First-principles data

Task: estimate the r2SCAN+rVV10 result for NaSnS [P-3m1].
Answer: net magnetization 0.00 μB per atom

Task: estimate the r2SCAN meta-GGA result for AlV4GeC2 [P-3m1].
Answer: net magnetization 0.00 μB per atom

Task: estimate the r2SCAN meta-GGA result for Sr3TeO6 [P21/c].
Answer: net magnetization 0.00 μB per atom

Task: estimate the r2SCAN+rVV10 result for KLaSe2 (potassium lanthanum selenide) [R-3m].
Answer: net magnetization 0.00 μB per atom

Q: What does r2SCAN meta-GGA give for Pt3Ga5Si (platinum gallium silicide) [P3m1]?
A: The net magnetization is 0.00 μB per atom.

Task: estimate the r2SCAN meta-GGA result for Nb2BN [R-3m].
Answer: net magnetization 0.00 μB per atom

Q: What does r2SCAN meta-GGA give for Li7N2H [R-3m]?
A: The net magnetization is 0.00 μB per atom.

Task: estimate the DFT (PBEsol) result for Pt3Hg2Tl intermetallic [P6/mmm].
Answer: net magnetization 0.00 μB per atom

Task: estimate the r2SCAN meta-GGA result for Na2BaPt intermetallic [Cmcm].
Answer: net magnetization 0.00 μB per atom

Q: What does r2SCAN+rVV10 give for Cs3InP2 (cesium indium phosphide) [Ibam]?
A: The net magnetization is 0.00 μB per atom.

Task: estimate the r2SCAN+rVV10 result for Cs2TiCl6 [Fm-3m].
Answer: net magnetization 0.00 μB per atom

Task: estimate the r2SCAN+rVV10 result for CuCd2InSe4 [I-42m].
Answer: net magnetization 0.00 μB per atom